* wide model 5 of the a-Ti₀.₅₀Si₀.₅₀/Si interface with As_Si in plane 4 (site 1, 4 Si in the first shell): DFT (r2SCAN) dopant-induced volume change ΔV 0.684 Å^3, energy left over after taking out the dopant atom 0.0017 eV, residual volume change after dopant removal (absolute value) 0.14 Å^3
* S for Si in the film (site 5, with 8 Ti and 1 Si as neighbours) at a contact of amorphous Ti0.50Si0.50 on Si, sample 3: DFT (r2SCAN) dopant-induced volume change ΔV 1.74 Å^3, energy left over after taking out the dopant atom 0.40 eV, residual volume change after dopant removal (absolute value) 3.6 Å^3
* boron impurity occupying silicon site 1 in plane 3, surrounded by 4 Si, at an amorphous Ti₀.₅₀Si₀.₅₀ contact on silicon (sample 10): DFT (r2SCAN) dopant-induced volume change ΔV -11.4 Å^3, energy left over after taking out the dopant atom 0.0016 eV, residual volume change after dopant removal (absolute value) 0.38 Å^3
* Ga for Si in the film (site 1, with 2 Ti and 4 Si as neighbours) at a contact of amorphous Ti0.50Si0.50 on Si, sample 6: DFT (r2SCAN) dopant-induced volume change ΔV 3.24 Å^3, energy left over after taking out the dopant atom 0.00052 eV, residual volume change after dopant removal (absolute value) 0.061 Å^3
* Al for Si in plane 1 (site 2, with 1 Ti, 2 Ge and 2 Si as neighbours) at a contact of amorphous Ti0.33(Si,Ge)0.67 on Si0.5Ge0.5, sample 2: DFT (r2SCAN) dopant-induced volume change ΔV 3.32 Å^3, energy left over after taking out the dopant atom -6e-05 eV, residual volume change after dopant removal (absolute value) 0.060 Å^3
* S_Si in the amorphous layer of the a-Ti₀.₅₀(Si,Ge)0.50/Si₀.₅Ge₀.₅ contact (wide sample 6, site 1, neighbors: 3 Ge + 1 Si): DFT (r2SCAN) dopant-induced volume change ΔV 6.61 Å^3, energy left over after taking out the dopant atom 0.00036 eV, residual volume change after dopant removal (absolute value) 0.22 Å^3
* substitutional Sn on Si site 1 (1 Ge and 3 Si neighbors) in layer 2 of the a-Ti₀.₅₀(Si,Ge)0.50/Si₀.₅Ge₀.₅ interface (sample 13): DFT (r2SCAN) dopant-induced volume change ΔV 7.38 Å^3, energy left over after taking out the dopant atom 0.00048 eV, residual volume change after dopant removal (absolute value) 0.029 Å^3
* substitutional In on Si site 4 (1 Hf and 4 Si neighbors) in layer 2 of the a-Hf₀.₅₀Si₀.₅₀/Si interface (sample 4): DFT (r2SCAN) dopant-induced volume change ΔV 8.30 Å^3, energy left over after taking out the dopant atom 0.0014 eV, residual volume change after dopant removal (absolute value) 0.092 Å^3
* Ga impurity occupying the Si site with 2 Ge and 2 Si neighbours on the film side of the interface between Si₀.₅Ge₀.₅ and amorphous Ti₀.₅₀(Si,Ge)0.50 (site 1, sample 11): DFT (r2SCAN) dopant-induced volume change ΔV 3.14 Å^3, energy left over after taking out the dopant atom -5e-05 eV, residual volume change after dopant removal (absolute value) 0.24 Å^3
* B-doped a-Ti₀.₃₃(Si,Ge)0.67/Si₀.₅Ge₀.₅ contact (sample 2, dopant on Ge site 3 in plane 1, next to 1 Ti, 2 Ge and 1 Si): DFT (r2SCAN) dopant-induced volume change ΔV -2.26 Å^3, energy left over after taking out the dopant atom -0.00059 eV, residual volume change after dopant removal (absolute value) 0.096 Å^3
* substitutional Al on Si site 3 (1 Ti and 4 Si neighbors) in layer 2 of the a-Ti₀.₅₀Si₀.₅₀/Si interface (sample 7): DFT (r2SCAN) dopant-induced volume change ΔV 0.803 Å^3, energy left over after taking out the dopant atom 0.00078 eV, residual volume change after dopant removal (absolute value) 0.10 Å^3
* sample 1 of the junction between amorphous Ti₀.₅₀Ge₀.₅₀ and the underlying Ge with one Ga atom in an interstice of the film (site 2, coordination shell of 1 Ti and 5 Ge): DFT (r2SCAN) dopant-induced volume change ΔV 10.4 Å^3, energy left over after taking out the dopant atom 0.00064 eV, residual volume change after dopant removal (absolute value) 0.022 Å^3
* indium impurity occupying silicon site 1 in plane 4, surrounded by 4 Si, at an amorphous Ti₀.₃₃Si₀.₆₇ contact on silicon (sample 2): DFT (r2SCAN) dopant-induced volume change ΔV 4.65 Å^3, energy left over after taking out the dopant atom 0.00014 eV, residual volume change after dopant removal (absolute value) 0.47 Å^3
* substitutional Sb on Si site 4 (3 Ti and 3 Si neighbors) in layer 2 of the a-Ti₀.₅₀Si₀.₅₀/Si interface (sample 14): DFT (r2SCAN) dopant-induced volume change ΔV 13.5 Å^3, energy left over after taking out the dopant atom 0.00015 eV, residual volume change after dopant removal (absolute value) 0.36 Å^3
* As for Si in plane 4 (site 2, with 2 Ge and 2 Si as neighbours) at a contact of amorphous Ti0.62(Si,Ge)0.38 on Si0.5Ge0.5, sample 1: DFT (r2SCAN) dopant-induced volume change ΔV 2.76 Å^3, energy left over after taking out the dopant atom 0.00091 eV, residual volume change after dopant removal (absolute value) 0.13 Å^3
* substitutional P on Si site 1 (3 Ge and 1 Si neighbors) in layer 3 of the a-Ti₀.₅₀(Si,Ge)0.50/Si₀.₅Ge₀.₅ interface (sample 7): DFT (r2SCAN) dopant-induced volume change ΔV -0.101 Å^3, energy left over after taking out the dopant atom 0.00010 eV, residual volume change after dopant removal (absolute value) 0.042 Å^3
* As for Si in plane 5 (site 1, with 4 Si as neighbours) at a contact of amorphous Pt0.50Si0.50 on Si, sample 3: DFT (r2SCAN) dopant-induced volume change ΔV 2.75 Å^3, energy left over after taking out the dopant atom 0.0012 eV, residual volume change after dopant removal (absolute value) 0.28 Å^3
* antimony dopant replacing germanium at site 3 of atomic plane 4 (coordinated by 1 Ge and 3 Si) at the interface between Si₀.₅Ge₀.₅ and amorphous Ti₀.₅₀(Si,Ge)0.50, sample 6: DFT (r2SCAN) dopant-induced volume change ΔV 7.87 Å^3, energy left over after taking out the dopant atom 0.0028 eV, residual volume change after dopant removal (absolute value) 0.31 Å^3
* selenium dopant replacing germanium at site 3 of atomic plane 5 (coordinated by 1 Ge and 3 Si) at the interface between Si₀.₅Ge₀.₅ and amorphous Ti₀.₃₃(Si,Ge)0.67, sample 4: DFT (r2SCAN) dopant-induced volume change ΔV 6.44 Å^3, energy left over after taking out the dopant atom 0.0016 eV, residual volume change after dopant removal (absolute value) 0.18 Å^3
* As for Si in plane 2 (site 3, with 4 Si as neighbours) at a contact of amorphous Ni0.50Si0.50 on Si, sample 4: DFT (r2SCAN) dopant-induced volume change ΔV 2.65 Å^3, energy left over after taking out the dopant atom 0.00055 eV, residual volume change after dopant removal (absolute value) 0.23 Å^3
* substitutional Ga on Si site 1 (2 Ge and 2 Si neighbors) in layer 3 of the a-Ni₀.₅₀(Si,Ge)0.50/Si₀.₅Ge₀.₅ interface (sample 1): DFT (r2SCAN) dopant-induced volume change ΔV 0.723 Å^3, energy left over after taking out the dopant atom -0.0016 eV, residual volume change after dopant removal (absolute value) 0.71 Å^3
* phosphorus impurity occupying silicon site 1 in plane 5, surrounded by 4 Si, at an amorphous Ti₀.₅₀Si₀.₅₀ contact on silicon (sample 3): DFT (r2SCAN) dopant-induced volume change ΔV 0.672 Å^3, energy left over after taking out the dopant atom 0.00028 eV, residual volume change after dopant removal (absolute value) 0.17 Å^3
* phosphorus impurity occupying silicon site 1 in plane 1, surrounded by 4 Si, at an amorphous Zr₀.₅₀Si₀.₅₀ contact on silicon (sample 3): DFT (r2SCAN) dopant-induced volume change ΔV 0.776 Å^3, energy left over after taking out the dopant atom 0.031 eV, residual volume change after dopant removal (absolute value) 0.74 Å^3
* In for Si in plane 1 (site 1, with 3 Ti, 2 Ge and 1 Si as neighbours) at a contact of amorphous Ti0.62(Si,Ge)0.38 on Si0.5Ge0.5, sample 3: DFT (r2SCAN) dopant-induced volume change ΔV 7.97 Å^3, energy left over after taking out the dopant atom 0.00015 eV, residual volume change after dopant removal (absolute value) 0.25 Å^3